Calculated properties

At the HSEsol level, S substituting for Te (site 2 of 5) in TiPt4Se5Te5 (P3m1) (1 in 15) shows a net spin moment of the cell of 0.077 μB and a largest spin moment on one atom of 0.044 μB.